DFT results

r²SCAN gives tetragonal Zr2Ta2Pt (I4/mmm, tetragonal) an E_form of -0.45 eV atom⁻¹. PBEsol gives cubic barium aluminum tantalate (Fm-3m, cubic) (at 5 GPa) a lowest optical-branch frequency at the BZ center (negative for an imaginary mode) of 141.3 1/cm, a mean κ_lat (T = 300 K) of 11.83 W/(m K) and a directionally averaged lattice thermal conductivity at room temperature without isotope scattering of 11.89 W/(m K). vdW-DF-cx gives monoclinic KVBr6 (C2/m, monoclinic) (remark: doubtful: the gap is so narrow that the bands may be inverted) an electron band mass of 2.02 m0. PBEsol predicts that MgAgZn2 (Cmmm) has a density of electronic states g(E) within roughly 0.2 eV on either side of the Fermi level of 0.288 states/eV per atom, a Fermi velocity averaged over the Fermi surface of 10.62 10⁵ m/s, a ħω_p (directional average) of 8.441 eV and a ρ × λ (directional average) of 8.516 10⁻¹⁶ Ω m².